Crystal & Case & Method & Remark & Result \\
\hline
polar Pca2_1 Hf0.5Zr0.5O2(001) slab between the Ti faces of two TiN(111) electrodes shorted together & 8 cation planes thick, ordered alloy, rock-salt TiN strained to fit the film, single domain, polarization counted from cubic fluorite, with Ga in place of all the outermost cations and 1/2 O removed for each outermost cation at its top interface, polarized toward the top interface & PBEsol with a finer k-mesh on r²SCAN+rVV10 geometries & the same calculation in HSE06 missed its lab check; an interface reacted & electron Schottky barrier height with polarization pointing away from the interface 0.81 eV; electron barrier height for polarization directed toward the interface 1.38 eV; Φp (P pointing away from the interface) 3.24 eV; p-type Schottky barrier with polarisation pointing towards the interface 2.67 eV \\
shorted ferroelectric capacitor with P4mm PbZr0.5Ti0.5O3(001) meeting the terminal Co plane of CoAl(001) at both interfaces & 17 cation planes thick, ending in PbO, ordered alloy, CsCl-type CoAl strained to fit the film, abrupt single-domain model & LDA on r²SCAN+rVV10 geometries & the same calculation in HSE06 missed its lab check; sensitive to spin; a band edge may be pinned at the Fermi level & electron Schottky barrier height with polarization pointing away from the interface 1.03 eV; electron barrier height for polarization directed toward the interface 0.26 eV; Φp (P pointing away from the interface) 1.31 eV; p-type Schottky barrier with polarisation pointing towards the interface 2.08 eV \\
short-circuited Pt(110)/Hf0.5Zr0.5O2(100)/Pt(110) capacitor with a tetragonal (P42/nmc) film & 8 cation planes thick, ordered alloy, clamped to the polar phase's lattice, pseudocubic indices, fourfold axis in the plane along the polar phase's long axis, fcc Pt strained to fit the film, abrupt single-domain model & HSE06 band edges on the r²SCAN+rVV10 line-up & this method missed its lab check; the electrode is strained by up to 5.7%; an electrode reconstructed & n-type Schottky barrier height ΦBn (mean of the two interfaces) 2.63 eV; hole Schottky barrier φp (top and bottom interface average) 3.26 eV \\
a shorted capacitor of tetragonal (P4mm) BaTiO3 (001) between Pt(001) electrodes & 17 cation planes thick, ending in BaO, fcc Pt strained to fit the film, abrupt single-domain model, with Ca in place of all the outermost cations at its top interface, polarized away from the top interface & PBEsol on r²SCAN+rVV10 geometries & the same calculation in HSE06 missed its lab check & electron Schottky barrier height with polarization pointing away from the interface 0.76 eV; electron barrier height for polarization directed toward the interface 0.94 eV; Φp (P pointing away from the interface) 1.07 eV; p-type Schottky barrier with polarisation pointing towards the interface 0.89 eV \\
a shorted capacitor of polar (Pca21) Hf0.5Zr0.5O2 (111) between Rh(111) electrodes & 6 cation planes thick, ordered alloy, fcc Rh strained to fit the film, abrupt single-domain model, polarization counted from cubic fluorite, with 1 O added for each outermost cation at its top interface, polarized toward the top interface & RPBE on r²SCAN+rVV10 geometries & the same calculation in HSE06 missed its lab check & electron Schottky barrier height with polarization pointing away from the interface 1.96 eV; electron barrier height for polarization directed toward the interface 2.66 eV; Φp (P pointing away from the interface) 2.19 eV; p-type Schottky barrier with polarisation pointing towards the interface 1.49 eV \\
a shorted capacitor of tetragonal (P4mm) PbTiO3 (001) between NbO2-ended SrNbO3(001) electrodes & 17 cation planes thick, ending in PbO, cubic perovskite SrNbO3 strained to fit the film, started as one domain, polarity named as it started & r²SCAN+rVV10 & the same calculation in HSE06 missed its lab check; the film split into two opposed domains, so its polarization and field are only means; the relaxation didn't fully converge; sensitive to the k-mesh; sensitive to spin; carriers spilled into the film in r2SCAN+rVV10, so barriers and fields reflect a pinned band edge, not the interface; rough, as the potential in the film isn't linear & electron Schottky barrier height with polarization pointing away from the interface -0.50 eV; electron barrier height for polarization directed toward the interface -0.68 eV; Φp (P pointing away from the interface) 2.37 eV; p-type Schottky barrier with polarisation pointing towards the interface 2.55 eV \\
shorted capacitor of polar (Pca21) Hf0.5Zr0.5O2 (001) on Ti-ended TiN(111) and under Mo(110) & 8 cation planes thick, ordered alloy, rock-salt TiN and bcc Mo strained to fit the film, abrupt single-domain model, polarization counted from cubic fluorite, polarized toward the top interface & TASK on r²SCAN+rVV10 geometries & the same calculation in HSE06 missed its lab check & electron Schottky barrier height with polarization pointing away from the interface 1.27 eV; electron barrier height for polarization directed toward the interface 1.94 eV; Φp (P pointing away from the interface) 4.08 eV; p-type Schottky barrier with polarisation pointing towards the interface 3.41 eV \\
shorted capacitor of monoclinic (P21/c) HfO2 (001) between O-ended RuO2(100) electrodes & 8 cation planes thick, clamped to the polar phase's lattice, twofold axis a along the polar phase's long axis, rutile RuO2 strained to fit the film, single domain & HSE06 band edges on the r²SCAN+rVV10 line-up & this method missed its lab check; an electrode reconstructed; an interface reacted & n-type Schottky barrier height ΦBn (mean of the two interfaces) 3.47 eV; hole Schottky barrier φp (top and bottom interface average) 2.28 eV \\
polar Pca2_1 Hf0.5Zr0.5O2(001) slab between the Ti faces of two TiB2(0001) electrodes shorted together & idealized single-domain stack with sharp interfaces, ordered alloy film of 8 cation planes, its in-plane lattice imposed on TiB2 (AlB2 prototype), polarization taken as the change from cubic fluorite & r²SCAN+rVV10 & the same calculation in HSE06 missed its lab check; a band edge is near the Fermi level in r2SCAN+rVV10, so carriers may spill into the film; electrons in the film probably pin an interface's barrier & electron barrier height for polarization directed toward the interface 0.14 eV \\
MFM capacitor at V = 0 (film: Pca21 Hf0.5Zr0.5O2 (001), both electrodes: Mo (110)) & 8 cation planes thick, ordered alloy, bcc Mo strained to fit the film, single domain, polarization counted from cubic fluorite, with Si in place of all the outermost cations at its top interface, polarized away from the top interface & r²SCAN+rVV10 & the same calculation in HSE06 missed its lab check & electron Schottky barrier height with polarization pointing away from the interface 1.67 eV \\
capacitor stack at 0 V (film: wurtzite Zn0.67Mg0.33O (0001), both electrodes: N-terminated MoN (0001)) & monodomain layer 8 cation planes thick, lower-fraction cation ordered into zigzag chains, abrupt junctions, MoN (NiAs prototype) strained to be commensurate with the layer & LDA on r²SCAN+rVV10 geometries & the same calculation in HSE06 missed its lab check; an electrode reconstructed; carriers spilled into the film in r2SCAN+rVV10, so barriers and fields reflect a pinned band edge, not the interface & electron Schottky barrier height with polarization pointing away from the interface 1.77 eV; electron barrier height for polarization directed toward the interface 1.23 eV; Φp (P pointing away from the interface) -0.09 eV; p-type Schottky barrier with polarisation pointing towards the interface 0.45 eV \\
MFM capacitor at V = 0 (film: Pca21 ZrO2 (001), both electrodes: W (110)) & 8 cation planes thick, bcc W strained to fit the film, abrupt single-domain model, polarization counted from cubic fluorite, with 1/2 O added and 1/2 H added for each outermost cation at its top interface, polarized away from the top interface & HSE06 band edges on the r²SCAN+rVV10 line-up & this method missed its lab check & electron Schottky barrier height with polarization pointing away from the interface 1.85 eV; electron barrier height for polarization directed toward the interface 2.30 eV; Φp (P pointing away from the interface) 3.69 eV; p-type Schottky barrier with polarisation pointing towards the interface 3.24 eV \\